With LAK on r²SCAN geometries, we obtain for an O atom (bonded to 1 In and 2 Zn; 3.76 Å from the defect) at an O vacancy (charge +2; the missing O was bonded to 2 Ga and 1 Zn; nearest metals Ga at 2.5 Å, Ga at 2.9 Å, Zn at 3.0 Å, Ga at 3.6 Å and In at 3.8 Å) in InGaZnO4 (amorphous, low density, 4.75 g/cm³) (remark: such values missed their lab check; a learned potential made the glass) a quadrupole coupling C_Q of ¹⁷O of 4.30 MHz.